Calculated properties

Calculations on SnGe₄S₅ (C2/m, monoclinic) (on the lattice of SnGe4Se5) with HSE06 yield a computed smallest direct gap of 0.395 eV.

With PBEsol, we obtain for FrKGaAgCl₆ (F-43m, cubic) (on the lattice of FrKScAgCl6) a computed smallest direct gap of 0.798 eV.

Calculations on LiNbO3-type ZnGeO3 (R3c) with HSE06 yield a computed smallest direct gap of 3.633 eV and a median energy of the optical transitions of 11.84 eV.

Calculations on Sr5N2Se2 (C2/m) (at 8 GPa) with HSE06 yield a computed smallest direct gap of 2.169 eV and a hole mass (harmonic mean over directions) of 0.886 m_e.